DFT results

InSbSn [P6<sub>3</sub>mc], (11-20) facet, 4.2 Å film by DFT (PBEsol) -> E<sub>vac</sub> − E<sub>F</sub> 4.26 eV
Fe<sub>3</sub>Sc<sub>2</sub>Si [P6<sub>3</sub>/mmc], (10-10) facet, 12.7 Å film by hybrid DFT (HSE06) (remark: doubtful) -> E<sub>vac</sub> − E<sub>F</sub> 3.40 eV
FePtSc<sub>2</sub> [P4/mmm], (1 1 0) facet, 9.0 Å film by mBEEF -> E<sub>vac</sub> − E<sub>F</sub> 3.59 eV
Ni<sub>3</sub>Sr<sub>2</sub> [Immm], (1 0 0) facet, 4.2 Å film by HISS -> E<sub>vac</sub> − E<sub>F</sub> 2.72 eV
AuPd<sub>5</sub> [Cmmm], (0 1 0) facet, 11.7 Å film by DFT (PBEsol) -> E<sub>vac</sub> − E<sub>F</sub> 5.23 eV
MgLaAu4Zn2 [R-3m], (10-10) surface, 3.9 Å film by DFT (r2SCAN) -> E<sub>vac</sub> − E<sub>F</sub> 4.02 eV
Ta3VW4 [P4/mmm], (110) surface, 4.5 Å film by r²SCAN+D3(BJ)-ATM+SOC -> E<sub>vac</sub> − E<sub>F</sub> 4.72 eV
Ta2WMn, (100) film, about 9 Å thick ({110} on the underlying cubic axes), with Re for the outermost Mn by DFT (r2SCAN) -> E<sub>vac</sub> − E<sub>F</sub> 4.89 eV
N<sub>3</sub>YZr<sub>2</sub> [I4/mmm], (0 0 1) facet, 20.9 Å film by DFT (r2SCAN) -> E<sub>vac</sub> − E<sub>F</sub> 2.09 eV
Ca<sub>2</sub>Cu<sub>3</sub>, thin film exposing the (10-10) face, about 11 Å thick by DFT (PBEsol) -> E<sub>vac</sub> − E<sub>F</sub> 3.17 eV
CoPdTiZr [P4mm], (1 1 0) facet, 8.3 Å film by DFT (r2SCAN) -> E<sub>vac</sub> − E<sub>F</sub> 3.84 eV
GeTe<sub>4</sub>Ti, neutral Ti vacancy (V<sub>Ti</sub>) in a sheet, 36-atom cell by DFT (PBEsol) -> E<sub>vac</sub> − E<sub>F</sub> 4.62 eV
CrMnRuSb [F-43m], (1 1 0) facet, 6.5 Å film by DFT (PBEsol) -> E<sub>vac</sub> − E<sub>F</sub> 4.42 eV
CaCuLaNi [Amm2], (1 1 0) facet, 8.5 Å film by DFT (LDA) -> E<sub>vac</sub> − E<sub>F</sub> 3.15 eV
Hf<sub>3</sub>Zn<sub>2</sub> [P4/mmm], (1 1 0) facet, 9.1 Å film by DFT (PBEsol) -> E<sub>vac</sub> − E<sub>F</sub> 4.30 eV
CaS<sub>2</sub>Y, thin film exposing the (110) face, about 11 Å thick ({100} on the underlying cubic axes), with Cd for the outermost Ca by AM05 (remark: doubtful) -> E<sub>vac</sub> − E<sub>F</sub> 2.79 eV